Simulation summary

## one Re atom adsorbed on θ-TaN(0001) with NH occupying every site of the next N layer, unreacted on the surface
RPBE results
remark: the same calculation in r2SCAN+rVV10 missed its lab check; rests on an intact structure that is metastable against reacting with the surface; an idealized termination
binding energy against the free atom (positive if bound): 2.28 eV

## 4H-SiC (P6<sub>3</sub>mc), Mg<sub>Si</sub>-F<sub>i</sub> pair, 4H polytype, charge +1, C1 but nearly Cs symmetry, atom: the defect's Mg, with 1 F, 4 C and 3 Si as neighbours
r2SCAN results
remark: the ground state's spin is unsure
on-site force constant (stiffest axis, with all other atoms held): 24.7 eV/Å²
on-site force constant (middle axis, with all other atoms held): 14.7 eV/Å²
on-site force constant (softest axis, with all other atoms held): 10.9 eV/Å²

## clean rutile TiO<sub>2</sub> (110) surface, ordered monolayer of the sulfonic acid C6H6O3S (R-SO3H → RSO3* + H*, R = phenyl, H* on a surface anion), 5.23 molecules per square nanometre, with 2 in the computational cell
rev-vdW-DF2 results
remark: this kind of calculation missed its lab check; sensitive to the slab's thickness; not every molecule is bonded to the surface; protons moved, so the layer isn't quite the equation's product
monolayer thickness (from the uncoated surface's top atom to the molecules', not counting H): 6.5 Å

## beta-Si<sub>3</sub>N<sub>4</sub> (P6<sub>3</sub>/m), Ge<sub>Si</sub>-V<sub>N</sub> pair, most stable geometry for each charge state
DD-r2SCAN results
remark: its two charges lie on unlike sites or axes; not checked against measurements
transition level above valence band (0/-1): 3.64 eV
pressure coefficient of the transition level's height above the valence band (0/-1): -2 meV/GPa
pressure coefficient of the transition level's depth below the conduction band (0/-1): 16 meV/GPa

## amorphous Ga-Zn oxide (Ga:Zn = 5:1), hydroxyl's O at interstitial H (charge -1; with two electrons trapped on metals)
HSE06 ΔSCF on r2SCAN geometries results
remark: a learned potential made the glass; without the cell's charged background, about 0.2 eV higher per unit of positive charge; some sites may ionize in a larger cell; some sites aren't minima in HSE06; most sites include a lasting rearrangement of the glass
core-level O 1s binding-energy shift (relative to its element's mean in the defect-free film, mean over 36 sites): 0.78 eV
core-level O 1s binding-energy shift (relative to its element's mean in the defect-free film, lowest of 36 sites): -0.17 eV
core-level O 1s binding-energy shift (relative to its element's mean in the defect-free film, highest of 36 sites): 1.72 eV
core-level O 1s binding-energy shift (relative to its element's mean in the defect-free film, mean over the 20 sites where it's bonded to 2 Ga): 0.84 eV
core-level O 1s binding-energy shift (relative to its element's mean in the defect-free film, mean over the 6 sites where it's bonded to 2 Ga and 1 Zn): 0.65 eV
core-level O 1s binding-energy shift (relative to its element's mean in the defect-free film, mean over the 7 sites where it's bonded to 1 Ga and 1 Zn): 0.53 eV

## the reaction Rh(cyclo[CCH2CH2CHCHCH2CH2CH])* → Rh* + cyclo[CCH2CH2CHCHCH2CH2CH]* on Rh(211) precovered with 15.0 O per nm², 1.07 nm² cell
optB88-vdW//rev-vdW-DF2 results
remark: the same calculation in rev-vdW-DF2 missed its lab check on clean surfaces' barriers; the surface itself rearranges; the search may have missed a lower arrangement of the layer; a lower path may have been missed; only an estimate, as no saddle converged
activation barrier from the adsorbed reactant: 1.31 eV

## In-Ga-Zn oxide (amorphous, 2:1:3 metal atomic ratio), O atom (of a hydroxyl; neighbours Zn at 2.06 Å (which has 4 O), In at 2.17 Å (5 O), In at 2.50 Å (6 O); H at 0.985 Å; 0.98 Å from the defect) at two interstitial H from a split H2 (charge 0; as one H on metal and a hydroxyl; the metals nearest to either H are Zn at 1.7 Å, Zn at 1.8 Å, Zn at 2.2 Å, In at 2.6 Å and In at 2.8 Å)
LAK ΔSCF on r2SCAN geometries results
remark: a learned potential made the glass
core-level O 1s binding-energy shift (relative to its element's mean in the defect-free film): 1.67 eV

## monoclinic ZrO<sub>2</sub>, vanadium at the zirconium position, charge +2, spin 1/2, about C1 symmetry, nucleus: Zr with 7 O at 2.01 to 2.32 Å, 2.15 Å from the atom with the most spin
DD-PBE0 on HSE06 geometries results
remark: a lower, rearranged state exists
net spin on the atom (in its Voronoi cell): -0.013 electrons

## In-Ga-Zn oxide (amorphous, 4:1:1 metal atomic ratio), O atom (bonded to 3 In; to 4 In without the defect; 2.60 Å from the defect) at an O vacancy (charge +2; the missing O was bonded to 4 In; nearest metals In at 2.2 Å, In at 2.4 Å, In at 2.5 Å, In at 2.7 Å and In at 3.6 Å)
LAK on r2SCAN geometries results
remark: such values missed their lab check; a learned potential made the glass
quadrupole coupling C_Q of ¹⁷O: 3.31 MHz

## reaction Mo(C6H6)2* → Mo(cyclo[CCHCHCHCHCH])(C6H6)* + H* on Mo/Si-terminated tetragonal MoSi2(110)
r2SCAN+rVV10//rev-vdW-DF2 results
remark: the same calculation in rev-vdW-DF2 missed its lab check
activation barrier from the adsorbed reactant: 0.45 eV
energy of the transition state relative to the gas-phase reactant: -0.53 eV

## In-Ga-Zn oxide (amorphous, 2:1:1 metal atomic ratio), Zn atom (bonded to 4 O; 3.30 Å from the defect) at an O vacancy with one H 2.9 Å away (charge -1; as H on metal; the missing O was bonded to 2 In, 1 Ga and 1 Zn; the metals nearest to the vacant site are Ga at 1.6 Å, In at 1.9 Å, Zn at 2.3 Å, In at 2.3 Å and Zn at 3.0 Å)
LAK on r2SCAN geometries results
remark: such values missed their lab check; a learned potential made the glass; it may ionize in a larger cell; metals trap two of the electrons, and in HSE06 such forms are almost never as stable as charge +1
quadrupole coupling C_Q of ⁶⁷Zn: 19.8 MHz

## amorphous In-Zn oxide (In:Zn = 2:1), O atom (bonded to 2 In and 2 Zn at 1.96 to 2.30 Å), defect-free, quenched sample 8
LAK on r2SCAN geometries results
remark: such values missed their lab check; a learned potential made the glass
quadrupole coupling C_Q of ¹⁷O: 1.76 MHz

## m-HfO<sub>2</sub>, C<sub>O</sub>-Sn<sub>Hf</sub> pair, charge -1, spin 1/2, on the O site with 4 Hf at a mean 2.20 Å, about C1 symmetry, nucleus: Hf with 6 O at 2.03 to 2.28 Å and 1 C at 2.24 Å, 2.24 Å from the atom with the most spin
DD-PBE0 on HSE06 geometries results
remark: this charge is never the stable one
net spin on the atom (in its Voronoi cell): 0.034 electrons

## glassy SiO_x at x = 1.5 (Si<sub>44</sub>O<sub>66</sub> structural model), reaction Si-Si + HCl → Si-Cl + H-Si of one molecule with one Si-Si bond, bond with min. E<sub>TS</sub> among those tested
rev-vdW-DF2 on r2SCAN+rVV10 geometries results
remark: barely checked against measurements; the glass is a bond-switching model; probably about 0.2 eV too low, to judge by coupled cluster on molecules
activation barrier (from the molecule's lowest state beside the bond): 1.12 eV

## SiH<sub>3</sub>Cl adsorbed on the PF<sub>3</sub>-precovered (4.3 nm⁻²), Co/Si-terminated CoSi(100) surface, simulation cell of 1.17 nm² in the surface plane
r2SCAN+rVV10//rev-vdW-DF2 results
remark: the same calculation in rev-vdW-DF2 missed its lab check on clean surfaces; it may split as it lands; the slab's lower magnetic state isn't used
adsorption energy (negative if bound): -1.32 eV
change in adsorption energy from the clean surface (positive if weaker): 0.46 eV

## TaSi2 (P6222), Pd migration by the vacancy mechanism, on Ta's site, paired with a vacancy of Ta, rich limits set by the pure elements or spontaneous vacancies, ignoring other compounds
RPBE on r2SCAN geometries results
remark: the same calculation in r2SCAN missed its lab check; an upper bound; diffusion in real samples may be far faster
activation energy of diffusion with equilibrium vacancies (Ta-rich): 7.96 eV
activation energy of diffusion with equilibrium vacancies (Si-rich): 6.62 eV

## α-cristobalite SiO<sub>2</sub>(101) surface with 4.9 single silanol groups per nm², band of the bend of OH bonded to Hf and Si (one mode per cell) at the reacting site after the step O-HfCl3* + Me2NNH2 → O-HfCl2(NHNMe2)* + HCl (earlier: HfCl4 binds at O-H and loses Cl as HCl), lateral cell size 1.6 nm²
r2SCAN+rVV10 results
remark: not checked against measurements; the product may have lower forms
infrared intensity (per cell, field normal to the surface): 0.1 km/mol

## h-BN (P6<sub>3</sub>/mmc), C<sub>B</sub>-C<sub>N</sub> pair, at the measured lattice, charge -1, spin 1/2, about C2v symmetry, nucleus: B with 3 N at 1.44 to 1.45 Å, 2.49 Å from the atom with the most spin, mean of 2 alike
HSE06 results
remark: in a test radical the isotropic part was over 25% off the all-electron value
principal ¹¹B hyperfine value (smallest in size): 0.21 MHz
principal ¹¹B hyperfine value (middle in size): 1.69 MHz
principal ¹¹B hyperfine value (largest in size): 7.86 MHz
core-polarization part of the isotropic ¹¹B hyperfine coupling: -3.99 MHz

## zinc-blende Si<sub>0.5</sub>Ge<sub>0.5</sub>, Y<sub>Si</sub>, an ordered alloy, charge 0, spin 1/2, about Cs symmetry, nucleus: Si with 4 Ge at 2.39 to 2.42 Å and 1 Y at 3.33 Å, 2.39 Å from the atom with the most spin
DD-PBE0 on HSE06 geometries results
remark: sensitive to the k-mesh; the isotropic part lacks core polarization
isotropic ²⁹Si hyperfine coupling a: -16.0 MHz
axial ²⁹Si hyperfine coupling b (A∥ = a + 2b): -1.91 MHz

## H<sub>3</sub>PO<sub>4</sub>-promoted Si–O bond cleavage by water in the zirconium silicate cluster Si(OH)<sub>3</sub>-OZr(OH)<sub>3</sub> in aqueous solution, associative pathway, 3 additional explicit waters, etchant concentration 1 mol/L
LC-ωPBE-D3(BJ)/SMD//B3LYP-D4 results
remark: this method missed its lab check; includes the metal's uptake of water; the metal may hold too few waters; forms with a further bridge, which can be much lower, were left out
Gibbs energy of the third transition state relative to the separated reactants (Si-O breaks, 25 °C): 14.7 kJ/mol

## gas-phase silylation Rh(acac)(cod) + SiH<sub>2</sub>Cl<sub>2</sub> → Rh(SiHCl<sub>2</sub>)(cod) + Hacac, Hacac: acetylacetone (enol), acac: acetylacetonate, cod: 1,5-cyclooctadiene
PBE0-D3(BJ)//ωB97X-D3(BJ) results
remark: not checked against measurements
transition-state enthalpy at 298 K (relative to the separated reactants, singlet path, step 1 of 2): 3.6 kJ/mol

## transition state of the gas-phase abstraction Rh(EtCp)(CO)2 + O → Rh(cyclo[C(CHCH3)CHCHCHCH])(CO)2 + OH, triplet PES
ωB97X-D3(BJ) results
magnitude of the imaginary frequency: 1618 cm-1
Rh-O distance (additional bond between the two reactants): 2.39 Å
Rh-O Mayer bond order (additional bond between the two reactants): 0.49
total Hirshfeld charge on the first reactant's atoms: 0.33 e
net spin population on the first reactant's atoms: 0.95

## hexagonal La<sub>2</sub>O<sub>3</sub> (P-3m1), Zr<sub>La</sub>-H<sub>i</sub> pair, charge +1, spin 1/2, about C1 symmetry, nucleus: Zr with 5 O at 2.05 to 2.22 Å and 1 H at 2.42 Å, part of the defect, 2.42 Å from the atom with the most spin
HSE06 results
remark: this charge is never the stable one
net spin on the atom (in its Voronoi cell): 0.287 electrons
net s spin on the atom (in its PAW sphere): 0.047 electrons
net p spin on the atom (in its PAW sphere): 0.010 electrons
net d spin on the atom (in its PAW sphere): 0.174 electrons
net f spin on the atom (in its PAW sphere): 0.001 electrons

## OsAl (Pm-3m), free-standing 1.05 nm thick (100) film, 7-layer slab, Al-terminated on both sides
PBEsol on rescaled r2SCAN geometries results
remark: not checked against measurements
excess energy over the bulk crystal (0 K, surplus atoms referred to Al metal): 0.178 eV/atom
excess energy per nominal surface area (0 K, surplus atoms referred to Al metal): 1.11 J/m²